DFT results

Task: estimate the EAM (force field) result for PtAu in #166.
Answer: average volume per atom 16.0 A^3/atom

Task: estimate the DFT (r2SCAN) result for NiCuIn4 in #123.
Answer: mass per unit volume 8.017 g/cc, average nearest-neighbor distance 2.682 Å, cell length a 4.406 Å, cell length c 6.203 Å and mean Cu-site bond distance (CN = 8) 2.712 Å